Calculated properties

## tetragonal Ba3Ta2N5F2 (space group I4/mmm)
DFT (r2SCAN) results
interband ε2 (3 eV): 2.6
interband ε2 (5 eV): 4.5